## orthorhombic TiSi2 (No. 70), Sb_Ti center, chemical potentials bounded by the elemental phases or spontaneous vacancy formation, competing compounds not considered
RPBE on r²SCAN geometries results
remark: not checked against measurements
Sb impurity formation energy in the Ti-rich limit, referenced to bulk Sb: 5.15 eV
Sb impurity formation energy in the Si-rich limit, referenced to bulk Sb: 3.60 eV

## a-SiO2 surface with OH coverage of 4.1 nm⁻², etch step (*O)SiF3 + CHF3(g) → *OCHF2 + SiF4(g) (CHF3 breaking the last Si-O back bond; once the site has reacted with 2 HF), Si site with initial Si-F bond lengths of 1.56, 1.57 and 1.57 Å and Si-O of 1.60 Å, cleavage of the 1.60 Å bond, 1.45 nm² surface cell
r²SCAN+rVV10 results
remark: one patch of a glass that a learned potential made; one site of one small amorphous model; the surface is metastable, as it has a lower form
zero-point energy correction to the adsorption energy prior to reaction: 0.03 eV
ZPE contribution to the overall reaction energy (reactants and products both separated): 0.00 eV

## hydrogen transfer from adsorbed BH2N(C(CH3)(NCH3))(CH3) to the Co(0001) surface leaving adsorbed BHN(C(CH3)(NCH3))(CH3)
optB88-vdW//rev-vdW-DF2 results
remark: the same calculation in rev-vdW-DF2 missed its lab check; a lower, chelated state may have been missed
intrinsic activation energy of the surface step, from the adsorbed reactant: 0.38 eV

## single Co adatom on Ge-substituted Cu(100) (Ge in 1/4 of the top layer)
r²SCAN+rVV10 results
remark: not checked against measurements; the adatom is metastable, as it's lower once it enters or rearranges the surface; the added element's arrangement is assumed
minimum activation energy for surface diffusion by hopping: 0.696 eV
Ea (exchange mechanism, adatom with surface atom): 0.363 eV

## (CH3)3CNH2(ads) → CH3C(CH2)(CH3)NH2(ads) + H(ads) on Mo(110) at a PhEt precoverage of 1.7 nm⁻², 1.75 nm² cell, PhEt: ethylbenzene
r²SCAN+rVV10//rev-vdW-DF2 results
remark: the same calculation in rev-vdW-DF2 missed its lab check on clean surfaces' barriers; the layer rearranges into a higher form than its reference, and a lower one may exist; the search may have missed a lower arrangement of the layer
intrinsic activation energy of the surface step, from the adsorbed reactant: 0.85 eV

## Mo-O hydrolysis step in acidic wet etching of MoO3 (modeled by the MoO2(OH)-OMoO2OH cluster) with aqueous H3O⁺, no extra explicit waters, [etchant] = 1 mol/L, by hydrolysis
PBE0-D3(BJ)/SMD//B3LYP-D4 results
remark: this method missed its lab check; in ωB97M-V/SMD it lies below a neighboring minimum, so is no barrier from that side; includes the metal's uptake of water; the metal may hold too few waters; with so few waters the separated reactants lie too high, so the etchant seems too reactive; forms with a further bridge, which can be much lower, were left out
free energy barrier to Mo–O bond breaking measured from the isolated reactants at 25 °C: 42.5 kJ mol⁻¹

## reaction Zr(MeCp)(CH3)* → Zr(MeCp)* + CH3* on Si-terminated ZrSi2(021) (axes c < a < b)
harmonic transition-state theory on optB88-vdW//rev-vdW-DF2 results
remark: the same calculation in rev-vdW-DF2 missed its lab check on barriers
decadic logarithm of the forward rate coefficient in s⁻¹ at 200 °C: 11.0
decadic logarithm of the forward rate coefficient in s⁻¹ at 300 °C: 11.4
decadic logarithm of the forward rate coefficient in s⁻¹ at 400 °C: 11.7
log10 of the backward rate constant in site⁻¹ s⁻¹ at 300 °C and unit coverages: 1.4

## amorphous indium gallium zinc oxide with an atomic ratio of In:Ga:Zn = 1:1:2, Ga atom (bonded to 4 O; 3.22 Å from the defect) at an O vacancy holding one H (charge +1; as H on metal; the missing O was bonded to 1 In, 1 Ga and 2 Zn; nearest metals Ga at 1.8 Å, Zn at 2.2 Å, In at 2.5 Å, Zn at 2.9 Å and Ga at 3.2 Å)
r2SCAN results
remark: not checked against measurements; a learned potential made the glass; without the cell's charged background, about 0.2 eV higher per unit of positive charge; with the core hole its sign may differ
initial-state chemical shift of the Ga 1s binding energy from its mean in the defect-free film: 0.11 eV
initial-state gallium 1s core-electron binding energy minus that of the same atom without the defect: -0.13 eV

## zinc-blende Si0.5Ge0.5 (No. 216), (B_Ge + V_Si) complex, ordered alloy, charge state +1, C_3v symmetry
RPBE at r²SCAN's lattice results
⟨d(B–Si)⟩ (defect B, 3 neighbors, 64-site cell, 1 k-point): 2.023 Å

## amorphous indium silicon oxide (In:Si = 5:1 in atomic ratio) with interstitial hydrogen, site-averaged
HSE06 + transition-state theory with r²SCAN prefactors results
remark: a learned potential made the glass; not checked against measurements; only 6 of 18 sites gave a value; in r2SCAN it would probably ionise first at some sites; a larger cell would probably lower r2SCAN's barrier at some sites
log10(k/s⁻¹) for the lowest-barrier M–H → hydroxyl conversion at 100 °C, q = -1: 1.7
log10(k/s⁻¹) for the lowest-barrier M–H → hydroxyl conversion at 250 °C, q = -1: 5.0
log10(k/s⁻¹) for the lowest-barrier M–H → hydroxyl conversion at 400 °C, q = -1: 6.9

## amorphous indium gallium oxide with an atomic In:Ga ratio of 2:1, O atom (bonded to 4 In; 3.77 Å from the defect) (the lower in shift of 2 such) at an O vacancy with one H 4.3 Å away (charge -1; as H on metal; the missing O was bonded to 2 In and 1 Ga; the metals nearest to the vacant site are In at 1.8 Å, In at 2.0 Å, In at 2.2 Å, In at 2.3 Å and In at 3.8 Å)
r2SCAN results
remark: not checked against measurements; a learned potential made the glass; it may ionize in a larger cell; metals trap two of the electrons, and in HSE06 such forms are almost never as stable as charge +1; without the cell's charged background, about 0.2 eV higher per unit of positive charge; with the core hole its sign may differ
initial-state chemical shift of the O 1s binding energy from its mean in the defect-free film: -0.09 eV
initial-state oxygen 1s core-electron binding energy minus that of the same atom without the defect: -0.14 eV

## reaction Ir(cyclo[CCH2CH2CHCHCH2CH2CH])* → Ir* + cyclo[CCH2CH2CHCHCH2CH2CH]* on Ir(211) precovered with 3.7 O per nm², cell cross-section 1.09 nm^2
harmonic transition-state theory on RPBE//rev-vdW-DF2 results
remark: no saddle, and the path may rise further
decadic logarithm of the forward rate coefficient in s⁻¹ at 200 °C: -18.6
decadic logarithm of the forward rate coefficient in s⁻¹ at 300 °C: -13.2
decadic logarithm of the forward rate coefficient in s⁻¹ at 400 °C: -9.3
log10 of the backward rate constant in site⁻¹ s⁻¹ at 300 °C and unit coverages: -0.8